[vdW-DF3-opt2] orthorhombic Cd2O4Sn(110) surface in Pbam, 9.7 Å thick film (remark: doubtful: it includes the strain energy of another functional's geometry): surface energy σ = 1.30 J/m^2
[DFT (LDA)] trigonal Br6CoCs2Sc(10-10) surface in P-3m1, 6.6 Å thick film (remark: doubtful: it includes the strain energy of another functional's geometry): surface energy σ = 0.17 J/m^2
[PET-OMat-S (machine-learned potential)] hexagonal C3CoN3Sr3(0001) surface in P63/m, 10.7 Å thick film: surface energy σ = 0.45 J/m^2
[SG4] B5P2AsSb2 in C2, (100) surface, 3.8 Å film: surface energy σ = 1.70 J/m^2
[MACE-MPA-0 (machine-learned potential)] Y3Ag8 in C2/m, (110) surface, 7.6 Å film (remark: doubtful: the cells may differ in a second way, such as a distortion that only some of them made, so their differences needn't come from the stated change): surface energy σ = 0.80 J/m^2
[DFT (r2SCAN)] trigonal Ba2MnSe6Ti(10-10) surface in P-3m1, 6.0 Å thick film (remark: not the ground state; doubtful: it includes the strain energy of another functional's geometry): surface energy σ = 0.26 J/m^2
[DFT (PBEsol)] hexagonal Al3Ge2Hf3Pt(10-10) surface in P-62m, 17.6 Å thick film: surface energy σ = 1.48 J/m^2
[DFT (r2SCAN)] tetragonal Al4Ir2NiRu(110) surface in P4mm, 4.2 Å thick film: surface energy σ = 2.34 J/m^2
[DFT (PBEsol)] trigonal C3Hf2Nb(10-10) surface in P-3m1, 8.4 Å thick film: surface energy σ = 3.83 J/m^2
[PET-OMAD-S (machine-learned potential)] hexagonal Ge3La2Mg6(10-10) surface in P-62m, 21.3 Å thick film: surface energy σ = 0.78 J/m^2
[HISS] tetragonal Au3Pd4Sc(100) surface in I4/mmm, 4.1 Å thick film (remark: doubtful: it includes the strain energy of another functional's geometry): surface energy σ = 1.38 J/m^2
[PET-OMat-S (machine-learned potential)] tetragonal Au2RhSc3(101) surface in P4/mmm, 9.4 Å thick film: surface energy σ = 1.32 J/m^2